{"formula": "Si5Sn3", "sg": "R3m, #160", "case": "+0.8% biaxial strain parallel to (0001)", "xc": "MACE-MPA-0 (machine-learned potential)", "average volume per atom [Å³/atom]": 25.9}
{"formula": "EuLi2", "sg": "Fd-3m, #227", "xc": "r2SCAN", "average volume per atom [Å³/atom]": 28.4}
{"formula": "Al5BN3P3", "sg": "Cm", "xc": "PBE", "average volume per atom [Å³/atom]": 14.2}
{"formula": "CGe7", "sg": "P-43m, #215", "case": "under biaxial strain of +3% in the (001) plane, other dimensions fixed", "xc": "SevenNet-l3i5 (machine-learned potential)", "strain energy [meV atom⁻¹]": 15.22, "avg. in-plane stress (+ = tension) [GPa]": 3.690}
{"formula": "CdMn2Te4Zn", "sg": "Cm, #8", "case": "-1% biaxial strain parallel to (001)", "xc": "PBEsol", "average volume per atom [Å³/atom]": 30.5}
{"formula": "gallium(II) telluride (GaTe)", "case": "2D slab, both in-plane lattice constants changed by +3%", "xc": "LDA", "frequency of the lowest Γ-point optical mode (negative values denote imaginary frequencies) [cm⁻¹]": 42.04}
{"formula": "Ge4S3SnTe2", "sg": "I4mm, #107", "xc": "PET-OMat-S (machine-learned potential)", "remark": "without LO-TO splitting", "highest-frequency Γ mode without LO–TO splitting [cm⁻¹]": 281}
{"formula": "vanadium mononitride (VN)", "sg": "P6_3/mmc, #194", "case": "-1% biaxial strain parallel to (0001)", "xc": "LDA", "computed band gap [eV]": 0.00, "experimental value": "unstrained VN (NaCl type, Fm-3m): band gap 0 eV (a metal, no gap)"}
{"formula": "Al2As5In3", "sg": "Imm2, #44", "xc": "MACE-MPA-0 (machine-learned potential)", "Debye temperature (elastic) [K]": 256.7}
{"formula": "FeMnNi6", "sg": "P4/mmm, #123", "case": "+2.4% biaxial strain parallel to (110)", "xc": "MEAM (force field)", "strain energy [meV atom⁻¹]": 12.98, "avg. in-plane stress (+ = tension) [GPa]": 7.459}
{"formula": "S3SeTiW", "sg": "P3m1, #156", "xc": "rev-vdW-DF2", "a-axis length [Å]": 3.315, "c-axis length [Å]": 11.95, "ρ_calc [g cm⁻³]": 5.942, "average distance from each atom to its closest neighbor [Å]": 2.443, "distance from sulfur to the closest atom in its first coordination shell [Å]": 2.408, "longest S–X distance (X = first-shell neighbor) [Å]": 2.429}
{"formula": "GaAlP2", "sg": "R3m", "xc": "GFN1-xTB (tight binding)", "frequency of the lowest Γ-point optical mode (negative values denote imaginary frequencies) [cm⁻¹]": 82.43}